r²SCAN predicts that a neutral Pd-on-Ag antisite in PdAg2GaF6 (P-1) (30-atom cell, from the pure elements) has a ΔEf of 1.2 eV.

MACE-MPA-0 (machine-learned potential) predicts that a neutral cobalt-on-platinum antisite (CoPt) (next to 4 Fe, 4 Ni and 4 Pt) in Co1 Fe2 Ni2 Pt3 (Pmmm) (32-atom cell, from the pure elements) has a ΔEf of 0.4 eV.

GGA-PBEsol gives a neutral missing potassium atom (VK) in In1 K1 O2 (R-3m) (28-atom cell, from the pure elements) a ΔEf of 3.4 eV.

r²SCAN gives a neutral phosphorus-on-nitrogen antisite (PN) (site 3 of 3) in Al3 In1 N3 P1 (Pm) (32-atom cell, from the pure elements) a ΔEf of 1.8 eV.

SevenNet-0 (machine-learned potential) gives a neutral Ti vacancy (10-fold site) in Ti2RhNiSb2 (R3m) (24-atom cell, from the pure elements) a ΔEf of 1.2 eV.

optB86b-vdW predicts that a neutral missing magnesium atom (VMg) in Bi3 Mg4 Rb1 (P4/mmm) (32-atom cell, from the pure elements) (remark: doubtful: it includes the strain energy of another functional's geometry) has a ΔEf of 1.5 eV.

MACE-MPA-0 (machine-learned potential) gives a neutral missing hafnium atom (VHf) (next to 3 S, 1 Se and 2 Te) in Hf4 S5 Se2 Te1 (Cm) (24-atom cell, from the pure elements) (remark: doubtful: it includes the strain energy of another functional's geometry) a ΔEf of 4.6 eV.

r²SCAN predicts that a neutral nickel-on-germanium antisite (NiGe) in Heusler LiNi2Ge (32-atom cell, from the pure elements) has a ΔEf of 1.8 eV.